Simulation summary

| crystal | symmetry | case | theory | result |
|---|---|---|---|---|
| KGaTe2 | I4/mcm, tetragonal | - | DD-r2SCANH with spin-orbit coupling | minimum direct energy gap less the fundamental gap with the dielectric-dependent hybrid DD-r²SCANH 0.44 eV |
| Fe2MoN3 | P63/mmc, hexagonal | - | r²SCAN | enthalpy of formation -0.25 eV/atom |
| V3Re4N5(0001) slab | P-6m2, hexagonal | - | r²SCAN | surface energy 1.27 J m⁻² |
| SnSi2O5 | P21/c, monoclinic | - | r²SCAN | mass per unit volume 3.76 g/cm^3; formation energy ΔEcp relative to the most competing phases 78 meV/atom; cohesive energy per atom 5.89 eV/atom |
| Hf2Ni(101) slab | I4/mcm, tetragonal | no spin | r²SCAN | surface energy 2.03 J m⁻² |
| Zr3As3Te | I-43m, cubic | - | r²SCAN | net magnetization 0.00 μB per atom |
| BaZr6Nb2Sb4S24 | P-31m, trigonal | - | r²SCAN | cell volume per atom 29.5 Å^3/atom |
| Zr15Ag2Hg2Sn(121) slab | P42/m, tetragonal | - | r2SCAN+rVV10 | surface energy 2.12 J m⁻² |